First-principles data

compound & system & functional & remark & result \\
\hline
an isolated pair of neutral Nb and Bi atoms & lowest electronic state found, head-on collision, by centre-of-mass energy & scalar-relativistic Hartree-Fock & not checked against measurements & minimum approach distance at an energy of 1000 eV 0.749 Å; minimum approach distance at an energy of 3000 eV 0.544 Å \\
isolated Xe⁰–Bi⁰ atom pair & energies in the center-of-mass system, collision at zero impact parameter, lowest state found & scalar-relativistic LDA & not checked against measurements; lacks spin-orbit coupling, which matters here & minimum approach distance at an energy of 1 eV 2.682 Å; minimum approach distance at an energy of 3 eV 2.328 Å; minimum approach distance at an energy of 10 eV 2.000 Å; minimum approach distance at an energy of 30 eV 1.689 Å; minimum approach distance at an energy of 100 eV 1.348 Å \\
isolated Ag⁰–In⁰ atom pair & energies in the center-of-mass system, collision at zero impact parameter, lowest state found & scalar-relativistic r2SCAN & not checked against measurements & minimum approach distance at an energy of 1 eV 2.023 Å; minimum approach distance at an energy of 3 eV 1.916 Å; minimum approach distance at an energy of 10 eV 1.724 Å; minimum approach distance at an energy of 30 eV 1.498 Å; minimum approach distance at an energy of 100 eV 1.226 Å; minimum approach distance at an energy of 300 eV 0.967 Å \\
isolated Li⁰–Ca⁰ atom pair & energies in the center-of-mass system, collision at zero impact parameter, lowest state found & scalar-relativistic r2SCAN & not checked against measurements & minimum approach distance at an energy of 1 eV 2.140 Å; minimum approach distance at an energy of 3 eV 1.694 Å; minimum approach distance at an energy of 10 eV 1.251 Å; minimum approach distance at an energy of 30 eV 0.957 Å; minimum approach distance at an energy of 100 eV 0.641 Å; minimum approach distance at an energy of 300 eV 0.4191 Å \\
isolated H⁰–Cd⁰ atom pair & energies in the center-of-mass system, collision at zero impact parameter, lowest state found & scalar-relativistic Hartree-Fock & not checked against measurements & minimum approach distance at an energy of 1000 eV 0.197 Å; minimum approach distance at an energy of 3000 eV 0.1056 Å \\
isolated Si⁰–Xe⁰ atom pair & energies in the center-of-mass system, collision at zero impact parameter, lowest state found & scalar-relativistic LDA & not checked against measurements & minimum approach distance at an energy of 1000 eV 0.563 Å; minimum approach distance at an energy of 3000 eV 0.3774 Å \\
isolated Li⁰–Hf⁰ atom pair & energies in the center-of-mass system, collision at zero impact parameter, lowest state found & scalar-relativistic CCSD(T) & not checked against measurements; lacks spin-orbit coupling, which matters here & minimum approach distance at an energy of 1 eV 1.922 Å; minimum approach distance at an energy of 3 eV 1.608 Å; minimum approach distance at an energy of 10 eV 1.275 Å; minimum approach distance at an energy of 30 eV 1.012 Å; minimum approach distance at an energy of 100 eV 0.741 Å \\
isolated Na⁰–Pd⁰ atom pair & energies in the center-of-mass system, collision at zero impact parameter, lowest state found & scalar-relativistic LDA & not checked against measurements & minimum approach distance at an energy of 1000 eV 0.4971 Å; minimum approach distance at an energy of 3000 eV 0.3288 Å \\